Computed values

Formula  Symmetry  Case  Theory  Remark  Work function Φ [eV]
Ti3CN2(001) surface  Immm, orthorhombic  film thickness 13.5 Å  WC  -  2.66
BiScSTe2  -  Zn substituting for Sc in a sheet, 25% Zn  r2SCAN meta-GGA  doubtful  5.97
MnP-type PtGe(100) surface  Pnma, orthorhombic  film thickness 8.7 Å  GGA-PBE  -  4.79
TiS  -  (11-20) film, about 8 Å thick  BLYP  -  3.37